{"formula": "TiV2MoO10", "sg": "P4mm", "xc": "GGA-PBE", "remark": "doubtful", "c [Å]": 4.408}
{"formula": "SbVSe₄", "sg": "P2/m, monoclinic", "case": "atomically thin sheet, 2 layers", "xc": "optB86b-vdW", "net spin moment [μB/atom]": 0.00}